Simulation summary

RbBF4 (Cmcm), neutral Rb vacancy, 36-atom cell
functional: r²SCAN
cell spin magnetic moment: 1 Bohr magnetons
largest on-site spin moment: 0.094 Bohr magnetons